Compound  Case  Theory  Remark  Reactive adsorption energy from the gas (negative if exothermic) [eV]
CF adsorbed on fluorinated α-Al2O3(0001), with 15.3 bridging F per nm²  coverage 0.73 per nm², reacted: CF2 (with F from the surface, on Al)  ωB97M-V//r2SCAN+rVV10  not checked against measurements; other products may be lower  0.10
CF on Si0.5Ge0.5(100)-(2×1):H, one H on every dimer atom  coverage 0.82 per nm², reacted: CHF (with H from the surface, on Ge and Si)  HSE06-D3//r2SCAN+rVV10  not checked against measurements; one random arrangement of the alloy  -3.88
BCl3 adsorbed on amorphous SiO2 functionalized with Si-CH3 groups at 4.1 per nm²  coverage 0.69 per nm², reacted: split into BCH3Cl2 (with CH3 from the surface, unbound) and Cl (on Si), 1 B-Cl bond opened  r2SCAN+rVV10  not checked against measurements; one small patch, and a learned potential made the glass; other products may be lower  -0.73
AlHMe2 adsorbed on Si(100)-(2×1), with one H on each dimer atom  coverage 0.85 per nm², reacted: 1 of its H on 1 Si, its Al on 1 Si, inserted into a surface bond, and in the surface 1 Si-Si bond opened  ωB97M-V//r2SCAN+rVV10  not checked against measurements; counts from the monomer, though the vapour can be largely dimers; other products may be lower  -0.83
HexSH adsorbed on hydroxylated monoclinic ZrO2(-111), with 4.5 bridging OH per nm²  coverage 0.75 per nm², reacted: split into C6H13S (on Zr) and H (on O), 1 S-H bond opened  RPBE-D3//r2SCAN+rVV10  not checked against measurements; other products may be lower  -1.17
SiMe3(NMe2) adsorbed on bare β-Si3N4(0001)  coverage 0.67 per nm², reacted: split into SiC4H11N (on N and Si), H (on N) and CH3 (on Si), 1 Si-C and 1 C-H bonds opened  HSE06-D3//r2SCAN+rVV10  not checked against measurements; the surface is metastable, as it has a lower form; other products may be lower  -5.80
ClF3 adsorbed on the clean m-HfO2(-111) surface  coverage 0.76 per nm², reacted: split into FCl (on O) and 2 × F (on Hf), 2 Cl-F bonds opened  r2SCAN+rVV10  not checked against measurements; other products may be lower  -3.89
WF6 adsorbed on bare bixbyite In2O3(111)  coverage 0.56 per nm², reacted: split into WF5 (on In and O) and F (on In), 1 W-F bond opened  RPBE-D3//r2SCAN+rVV10  not checked against measurements; other products may be lower  -2.45
ZnMe2 adsorbed on bare CoSi2(111), ending in a Si-Co-Si trilayer  coverage 0.91 per nm², reacted: split into ZnCH3 (on Co) and CH3 (on Si), 1 Zn-C bond opened  r2SCAN+rVV10  not checked against measurements; other products may be lower  -2.43
BuPO3H2 adsorbed on bare W(110)  coverage 0.67 per nm², reacted: split into C4H10PO2 (on W) and OH (on W), 1 P-O bond opened  rev-vdW-DF2  the same calculation in r2SCAN+rVV10 missed its lab check; other products may be lower  -3.49
XeF2 over a complete fcc-hollow H adlayer on Ru(0001)  coverage 0.99 per nm², reacted: split into Xe (unbound), F (on Ru) and HF (with H from the surface, unbound), 2 Xe-F bonds opened  rev-vdW-DF2  not checked against measurements; other products may be lower  -3.66
trisilylamine adsorbed on bare NiSi(010), in the setting Pnma, whose b is the shortest axis  coverage 0.89 per nm², reacted: split into Si3NH7 (on Ni and Si), H (on Si) and H (on Ni), 2 Si-H bonds opened  vdW-DF2  not checked against measurements; the thin slab distorts; the surface is metastable, as it has a lower form; other products may be lower  -0.75